Calculated properties

Calculations on the neutral Ag vacancy (site 2 of 3) in AlAg5 (P4/mmm) (cell size N_atoms = 24) with AM05 yield a density of states N(E) averaged over approximately EF ± 0.4 eV of 0.299 states/eV per atom.

Calculations on a C-for-N substitution (site 2 of 2) in ZrSc5N6 (C2/m) (substitution level 1/18) with HSE06 yield a density of states N(E) averaged over approximately EF ± 0.4 eV of 0.083 states/eV per atom.

Calculations on a Bi-for-In substitution in rock-salt InTe (substitution level 1/16) with r²SCAN yield a density of states N(E) averaged over approximately EF ± 0.4 eV of 0.436 states/eV per atom.

Calculations on a neutral Ti-on-Pd antisite defect in Cu2PdTi2 (P4/nmm) (cell size N_atoms = 40) with r²SCAN yield a density of states N(E) averaged over approximately EF ± 0.4 eV of 0.655 states/eV per atom.

With HSEsol, we obtain for Y3Sb2S (P-3m1) a density of states N(E) averaged over approximately EF ± 0.4 eV of 0.244 states/eV per atom.

Calculations on a neutral H interstitial in AlPd6Ba2B (C2/m) (cell size N_atoms = 30) with optB88-vdW yield a density of states N(E) averaged over approximately EF ± 0.4 eV of 0.394 states/eV per atom.

Calculations on In2Ag7Ba3 (R-3m) with PBEsol yield a density of states N(E) averaged over approximately EF ± 0.4 eV of 0.517 states/eV per atom, a Hill-averaged shear modulus GH of 16.41 GPa, a VRH Young's modulus of 44.45 GPa, a C11 of 63.15 GPa, a C12 of 39.17 GPa and a C13 of 41.58 GPa.

With EV93, we obtain for Ni10PtPdFe4 (P2/m) a density of states N(E) averaged over approximately EF ± 0.4 eV of 0.810 states/eV per atom, a spin polarization P close to the Fermi level of -64.04 % and a maximum local spin moment of 3.031 μB.